Computed values

RbLiCrO₄ (space group #159), F_{O} defect (5-fold site), F doping level: 4.17% by r²SCAN+rVV10 -> net spin magnetisation per cell 1 Bohr magnetons, maximum spin magnetic moment on a single atom 0.831 Bohr magnetons
ZrS₃ (space group #11), Fe_{S} defect (site 1 of 3), Fe doping level: 2.78% by CAM-B3LYP -> net spin magnetisation per cell 2 Bohr magnetons, maximum spin magnetic moment on a single atom 2.719 Bohr magnetons